Computed values

Task: estimate the GW (G₀W₀@PBE) result for CdMg2N2 (P-3m1).
Answer: calculated band-gap energy 0.93 eV